[Ag(CN)$_{3}$]²⁻ anion in water, trigonal planar, singlet, ligand bound by 3 C; ligand, in any protonation state: cyanide; B3LYP-D4/C-PCM with 12 explicit outer waters; mean Ag–C_ligand bond distance 2.174 Å; number of hydrogen bonds donated to outer-sphere water molecules 0.00; number of solute–outer water hydrogen bonds with the solute as acceptor 8
[Ag(C$_{5}$H$_{7}$O$_{2}$)(H$_{2}$O)$_{2}$] species in an aqueous medium, T-shaped, singlet, ligand bound by 1 C; ligand, in any protonation state: acetylacetonate; B3LYP-D4/C-PCM with 12 explicit outer waters; mean Ag–C_ligand bond distance 2.250 Å; mean silver–oxygen distance for inner-sphere water ligands 2.394 Å; number of hydrogen bonds donated to outer-sphere water molecules 4; number of solute–outer water hydrogen bonds with the solute as acceptor 5